perovskite SrHfO3 with 1 substitutional W_Hf and 1 V_Sr in 8 formula units, lowest-energy config. found, stress σ = 0, s.g. P1 by r²SCAN+rVV10 (remark: not checked against measurements) -> maximum atomic displacement of O relative to its ideal position 0.46 Å